First-principles data

With transition-state theory with Eckart tunneling on r2SCAN-D4//ωB97X-D3(BJ), we obtain for the gas-phase oxidative addition of SiH₂Cl₂ to IrCl(CO)₂ to form Ir(SiH₂Cl)Cl₂(CO)₂ (remark: the same calculation in ωB97M-V missed its lab check on rates; overstated, as the saddle lies below the reactants; may be far slower at low pressure) a log10 rate constant (cm3 molecule-1 s-1, 100 °C, high-P limit) of -11.2, a log10 rate constant (cm3 molecule-1 s-1, 200 °C, high-P limit) of -12.2, a log10 rate constant (cm3 molecule-1 s-1, 300 °C, high-P limit) of -12.8 and a log10 rate constant (cm3 molecule-1 s-1, 400 °C, high-P limit) of -13.2.

Calculations on the metathesis reaction CrO₂Cl₂ + AlH₃ → CrH(O)₂Cl + AlH₂Cl in the gas phase with transition-state theory with Eckart tunneling on PBE0-D3(BJ)//ωB97X-D3(BJ) (remark: not checked against measurements; overstated, as the saddle lies below the reactants; the pair may be trapped as a complex) yield a log10 rate constant (cm3 molecule-1 s-1, 100 °C, high-P limit) of -10.7, a log10 rate constant (cm3 molecule-1 s-1, 200 °C, high-P limit) of -11.2, a log10 rate constant (cm3 molecule-1 s-1, 300 °C, high-P limit) of -11.4 and a log10 rate constant (cm3 molecule-1 s-1, 400 °C, high-P limit) of -11.6.

Calculations on the gas-phase abstraction InF3 + H → InF2 + HF with transition-state theory with Eckart tunneling on ωB97M-V//ωB97X-D3(BJ) (remark: overstated, as the saddle lies below the reactants) yield a log10 rate constant (cm3 molecule-1 s-1, 100 °C, high-P limit) of -10.7, a log10 rate constant (cm3 molecule-1 s-1, 200 °C, high-P limit) of -10.6, a log10 rate constant (cm3 molecule-1 s-1, 300 °C, high-P limit) of -10.5 and a log10 rate constant (cm3 molecule-1 s-1, 400 °C, high-P limit) of -10.4.

With transition-state theory with Eckart tunneling on PW6B95-D3(BJ)//ωB97X-D3(BJ), we obtain for the gas-phase oxidative addition Ni(CO)3 + CH4 → NiH(CH3)(CO)3 (remark: the same calculation in ωB97M-V missed its lab check on rates; a far lower saddle may exist; may be far slower at low pressure) a log10 rate constant (cm3 molecule-1 s-1, 100 °C, high-P limit) of -45.0, a log10 rate constant (cm3 molecule-1 s-1, 200 °C, high-P limit) of -38.1, a log10 rate constant (cm3 molecule-1 s-1, 300 °C, high-P limit) of -33.6 and a log10 rate constant (cm3 molecule-1 s-1, 400 °C, high-P limit) of -30.4.

Calculations on the gas-phase reaction RuO4 + Si(NH2)(OSiH3)3 → RuO3(NHSi(OSiH3)3)(OH) (second reactant: a molecular model of an amino group on oxide; surface modeled: silicon oxynitride) with transition-state theory with Eckart tunneling on ωB97M-V//ωB97X-D3(BJ) (remark: not checked against measurements; spin-contaminated; part of the path wasn't followed, so the barrier may be higher) yield a log10 rate constant (cm3 molecule-1 s-1, 100 °C, high-P limit) of -33.6, a log10 rate constant (cm3 molecule-1 s-1, 200 °C, high-P limit) of -29.8, a log10 rate constant (cm3 molecule-1 s-1, 300 °C, high-P limit) of -27.3 and a log10 rate constant (cm3 molecule-1 s-1, 400 °C, high-P limit) of -25.5.

Calculations on the gas-phase protolysis Ru(dmpd)2 + HCl → Ru(dmpd)Cl + Hdmpd (Hdmpd: 2,4-dimethyl-1,3-pentadiene, dmpd: 2,4-dimethylpentadienyl) with transition-state theory with Eckart tunneling on PW6B95-D3(BJ)//ωB97X-D3(BJ) (remark: the same calculation in ωB97M-V missed its lab check on rates) yield a log10 rate constant (cm3 molecule-1 s-1, 100 °C, high-P limit) of -18.7, a log10 rate constant (cm3 molecule-1 s-1, 200 °C, high-P limit) of -17.6, a log10 rate constant (cm3 molecule-1 s-1, 300 °C, high-P limit) of -16.8 and a log10 rate constant (cm3 molecule-1 s-1, 400 °C, high-P limit) of -16.3.

Calculations on the metathesis reaction Ga(CH₃)₃ + SiH₂Cl₂ → GaH(CH₃)₂ + SiHCl₂CH₃ in the gas phase with transition-state theory with Eckart tunneling on CCSD(T)//ωB97X-D3(BJ) (remark: not checked against measurements; its basis overbinds saddles with such heavy atoms, so the barrier is probably too low) yield a log10 rate constant (cm3 molecule-1 s-1, 100 °C, high-P limit) of -27.9, a log10 rate constant (cm3 molecule-1 s-1, 200 °C, high-P limit) of -25.2, a log10 rate constant (cm3 molecule-1 s-1, 300 °C, high-P limit) of -23.4 and a log10 rate constant (cm3 molecule-1 s-1, 400 °C, high-P limit) of -22.1.

Calculations on the metathesis reaction RhH(CO)₄ + SiH₂Cl₂ → RhCl(CO)₄ + SiH₃Cl in the gas phase with transition-state theory with Eckart tunneling on r2SCAN-D4//ωB97X-D3(BJ) (remark: not checked against measurements; part of the path wasn't followed, so the barrier may be higher) yield a log10 rate constant (cm3 molecule-1 s-1, 100 °C, high-P limit) of -36.9, a log10 rate constant (cm3 molecule-1 s-1, 200 °C, high-P limit) of -32.2, a log10 rate constant (cm3 molecule-1 s-1, 300 °C, high-P limit) of -29.0 and a log10 rate constant (cm3 molecule-1 s-1, 400 °C, high-P limit) of -26.8.

Calculations on OsO₄ + SiH₄ → OsO₂(SiH₃O)(OH) (addition, gas phase) with transition-state theory with Eckart tunneling on PBE0-D3(BJ)//ωB97X-D3(BJ) (remark: not checked against measurements; may be far slower at low pressure) yield a log10 rate constant (cm3 molecule-1 s-1, 100 °C, high-P limit) of -20.6, a log10 rate constant (cm3 molecule-1 s-1, 200 °C, high-P limit) of -18.9, a log10 rate constant (cm3 molecule-1 s-1, 300 °C, high-P limit) of -17.7 and a log10 rate constant (cm3 molecule-1 s-1, 400 °C, high-P limit) of -16.8.

Calculations on the gas-phase insertion MoO2Br2 + SiF2 → MoO2(SiBrF2)Br with transition-state theory with Eckart tunneling on r2SCAN-D4//ωB97X-D3(BJ) (remark: the same calculation in ωB97M-V missed its lab check on rates; a lower saddle may exist; part of the path wasn't followed, so the barrier may be higher; may be far slower at low pressure) yield a log10 rate constant (cm3 molecule-1 s-1, 100 °C, high-P limit) of -14.4, a log10 rate constant (cm3 molecule-1 s-1, 200 °C, high-P limit) of -14.4, a log10 rate constant (cm3 molecule-1 s-1, 300 °C, high-P limit) of -14.4 and a log10 rate constant (cm3 molecule-1 s-1, 400 °C, high-P limit) of -14.4.

With transition-state theory with Eckart tunneling on ωB97M-V//ωB97X-D3(BJ), we obtain for the gas-phase protolysis CoCp2 + HI → CoCpI + CpH (remark: this method missed its lab check on rates; needs a change of spin, so may be far slower) a log10 of the second-order rate constant (cm^3 molecule^-1 s^-1) for the S = 3/2 pathway at 100 °C in the infinite-pressure limit of -21.4, a log10 of the second-order rate constant (cm^3 molecule^-1 s^-1) for the S = 3/2 pathway at 200 °C in the infinite-pressure limit of -19.5, a log10 of the second-order rate constant (cm^3 molecule^-1 s^-1) for the S = 3/2 pathway at 300 °C in the infinite-pressure limit of -18.2 and a log10 of the second-order rate constant (cm^3 molecule^-1 s^-1) for the S = 3/2 pathway at 400 °C in the infinite-pressure limit of -17.3.

Calculations on the gas-phase reaction HfCpCl3 + cyclo[OSiH2OSiH2OSiH2OSiH2] → Hf(OSiH2OSiH2OSiH2OSiH2(cyclo[CHCHCHCHCH]))Cl3 (second reactant: a molecular model of a siloxane ring of four Si; surface modeled: silica) with transition-state theory with Eckart tunneling on ωB97M-V//ωB97X-D3(BJ) (remark: not checked against measurements; another of the model's groups binds in the highest saddle, which may lie too low) yield a log10 rate constant (cm3 molecule-1 s-1, 100 °C, high-P limit) of -40.6, a log10 rate constant (cm3 molecule-1 s-1, 200 °C, high-P limit) of -35.7, a log10 rate constant (cm3 molecule-1 s-1, 300 °C, high-P limit) of -32.4 and a log10 rate constant (cm3 molecule-1 s-1, 400 °C, high-P limit) of -30.0.

With transition-state theory with Eckart tunneling on PW6B95-D3(BJ)//ωB97X-D3(BJ), we obtain for the gas-phase oxidative addition of H₂O to Ir(CH₂CHCH₂)(CO)₃ to form IrH(CH₂CHCH₂)(OH)(CO)₃ (remark: the same calculation in ωB97M-V missed its lab check on rates; may be far slower at low pressure) a log10 rate constant (cm3 molecule-1 s-1, 100 °C, high-P limit) of -39.8, a log10 rate constant (cm3 molecule-1 s-1, 200 °C, high-P limit) of -34.3, a log10 rate constant (cm3 molecule-1 s-1, 300 °C, high-P limit) of -30.6 and a log10 rate constant (cm3 molecule-1 s-1, 400 °C, high-P limit) of -27.9.

Calculations on the abstraction RuCl₂(CO)₃(g) + H(g) → RuCl(CO)₃(g) + HCl(g) with transition-state theory with Eckart tunneling on PBE0-D3(BJ)//ωB97X-D3(BJ) (remark: not checked against measurements; in ωB97M-V at 300 °C it's limited by collisions, so only an upper bound; overstated, as the saddle lies below the reactants) yield a log10 rate constant (cm3 molecule-1 s-1, 100 °C, high-P limit) of -8.7, a log10 rate constant (cm3 molecule-1 s-1, 200 °C, high-P limit) of -8.6, a log10 rate constant (cm3 molecule-1 s-1, 300 °C, high-P limit) of -8.6 and a log10 rate constant (cm3 molecule-1 s-1, 400 °C, high-P limit) of -8.5.

With transition-state theory with Eckart tunneling on PBE0-D3(BJ)//ωB97X-D3(BJ), we obtain for the gas-phase reaction HfCp2Cl2 + B(OH)(OSiH3)2 → Hf(OB(OSiH3)2)CpCl2 + CpH (second reactant: a molecular model of boron's hydroxyl; surface modeled: silica) (remark: not checked against measurements; part of the path wasn't followed, so the barrier may be higher) a log10 rate constant (cm3 molecule-1 s-1, 100 °C, high-P limit) of -25.3, a log10 rate constant (cm3 molecule-1 s-1, 200 °C, high-P limit) of -23.5, a log10 rate constant (cm3 molecule-1 s-1, 300 °C, high-P limit) of -22.2 and a log10 rate constant (cm3 molecule-1 s-1, 400 °C, high-P limit) of -21.3.

Calculations on the reaction MoBr₄(g) + SiH₄(g) → Mo(SiH₃)Br₃(g) + HBr(g) with transition-state theory with Eckart tunneling on ωB97M-V//ωB97X-D3(BJ) (remark: not checked against measurements) yield a log10 rate constant (cm3 molecule-1 s-1, 100 °C, high-P limit) of -31.0, a log10 rate constant (cm3 molecule-1 s-1, 200 °C, high-P limit) of -27.0, a log10 rate constant (cm3 molecule-1 s-1, 300 °C, high-P limit) of -24.4 and a log10 rate constant (cm3 molecule-1 s-1, 400 °C, high-P limit) of -22.4.

Calculations on the gas-phase reaction Hf(CH3O)3Cp + SiF(OH)(OSiH3)2 → Hf(OSiF(OSiH3)2)(CH3O)3 + CpH (second reactant: a molecular model of a silanol beside a fluoride; surface modeled: silica) with transition-state theory with Eckart tunneling on r2SCAN-D4//ωB97X-D3(BJ) (remark: not checked against measurements) yield a log10 rate constant (cm3 molecule-1 s-1, 100 °C, high-P limit) of -20.0, a log10 rate constant (cm3 molecule-1 s-1, 200 °C, high-P limit) of -19.7, a log10 rate constant (cm3 molecule-1 s-1, 300 °C, high-P limit) of -19.5 and a log10 rate constant (cm3 molecule-1 s-1, 400 °C, high-P limit) of -19.3.

Calculations on the gas-phase reaction Al(CH3CH(CH3)O)(CH3)2 + Si(NH2)(OSiH3)3 → Al(CH3)2(NH2) + Si(OSiH3)3(OCH(CH3)2) (second reactant: a molecular model of an amino group on oxide; surface modeled: silicon oxynitride) with transition-state theory with Eckart tunneling on r2SCAN-D4//ωB97X-D3(BJ) (remark: not checked against measurements; overstated, as the saddle lies below the reactants) yield a log10 rate constant (cm3 molecule-1 s-1, 100 °C, high-P limit) of -10.2, a log10 rate constant (cm3 molecule-1 s-1, 200 °C, high-P limit) of -10.4, a log10 rate constant (cm3 molecule-1 s-1, 300 °C, high-P limit) of -11.2 and a log10 rate constant (cm3 molecule-1 s-1, 400 °C, high-P limit) of -12.2.

With transition-state theory with Eckart tunneling on PW6B95-D3(BJ)//ωB97X-D3(BJ), we obtain for the gas-phase oxidative addition Rh(MeCp) + NH3 → RhH(MeCp)(NH2) (remark: the same calculation in ωB97M-V missed its lab check on rates; needs a change of spin, so may be far slower; may be far slower at low pressure) a log₁₀ k∞ at 100 °C (triplet PES, k∞ in cm³ molec⁻¹ s⁻¹) of -15.9, a log₁₀ k∞ at 200 °C (triplet PES, k∞ in cm³ molec⁻¹ s⁻¹) of -15.4, a log₁₀ k∞ at 300 °C (triplet PES, k∞ in cm³ molec⁻¹ s⁻¹) of -15.0 and a log₁₀ k∞ at 400 °C (triplet PES, k∞ in cm³ molec⁻¹ s⁻¹) of -14.7.

With transition-state theory with Eckart tunneling on r2SCAN-D4//ωB97X-D3(BJ), we obtain for MoO₂Cl₂ + Si₂H₆ → MoO(SiH₃O)(SiH₃)Cl₂ (addition, gas phase) (remark: not checked against measurements; may be far slower at low pressure) a log10 rate constant (cm3 molecule-1 s-1, 100 °C, high-P limit) of -33.1, a log10 rate constant (cm3 molecule-1 s-1, 200 °C, high-P limit) of -29.2, a log10 rate constant (cm3 molecule-1 s-1, 300 °C, high-P limit) of -26.7 and a log10 rate constant (cm3 molecule-1 s-1, 400 °C, high-P limit) of -24.9.

With transition-state theory with Eckart tunneling on CCSD(T)//ωB97X-D3(BJ), we obtain for the gas-phase oxidative addition of H₂ to RhH(CO)₃ to form RhH₃(CO)₃ (remark: the same calculation in ωB97M-V missed its lab check on rates; a lower saddle may exist; overstated, as the saddle lies below the reactants; may be far slower at low pressure; its basis overbinds saddles with such heavy atoms, so the barrier is probably too low) a log10 rate constant (cm3 molecule-1 s-1, 100 °C, high-P limit) of -12.7, a log10 rate constant (cm3 molecule-1 s-1, 200 °C, high-P limit) of -12.6, a log10 rate constant (cm3 molecule-1 s-1, 300 °C, high-P limit) of -12.5 and a log10 rate constant (cm3 molecule-1 s-1, 400 °C, high-P limit) of -12.4.

With transition-state theory with Eckart tunneling on PBE0-D3(BJ)//ωB97X-D3(BJ), we obtain for MoOCl₃ + CH₃OH → Mo(CH₃O)(OH)Cl₃ (addition, gas phase) (remark: not checked against measurements; may be far slower at low pressure) a log10 rate constant (cm3 molecule-1 s-1, 100 °C, high-P limit) of -22.4, a log10 rate constant (cm3 molecule-1 s-1, 200 °C, high-P limit) of -21.0, a log10 rate constant (cm3 molecule-1 s-1, 300 °C, high-P limit) of -20.0 and a log10 rate constant (cm3 molecule-1 s-1, 400 °C, high-P limit) of -19.2.

With transition-state theory with Eckart tunneling on r2SCAN-D4//ωB97X-D3(BJ), we obtain for the metathesis reaction TaF₅ + SiH₂I₂ → TaF₄I + SiH₂FI in the gas phase (remark: not checked against measurements) a log10 rate constant (cm3 molecule-1 s-1, 100 °C, high-P limit) of -21.3, a log10 rate constant (cm3 molecule-1 s-1, 200 °C, high-P limit) of -20.0, a log10 rate constant (cm3 molecule-1 s-1, 300 °C, high-P limit) of -19.0 and a log10 rate constant (cm3 molecule-1 s-1, 400 °C, high-P limit) of -18.4.

Calculations on the gas-phase abstraction Cu(iPr-amd) + Cl → Cu(CH3CH(CH3)NC(CH3)NC(CH3)CH3) + HCl (iPr-amd: N,N'-diisopropylacetamidinate) with transition-state theory with Eckart tunneling on PW6B95-D3(BJ)//ωB97X-D3(BJ) (remark: not checked against measurements; in ωB97M-V at 300 °C it's limited by collisions, so only an upper bound; overstated, as the saddle lies below the reactants; the pair may be trapped as a complex) yield a log10 rate constant (cm3 molecule-1 s-1, 100 °C, high-P limit) of -9.4, a log10 rate constant (cm3 molecule-1 s-1, 200 °C, high-P limit) of -9.3, a log10 rate constant (cm3 molecule-1 s-1, 300 °C, high-P limit) of -9.3 and a log10 rate constant (cm3 molecule-1 s-1, 400 °C, high-P limit) of -9.3.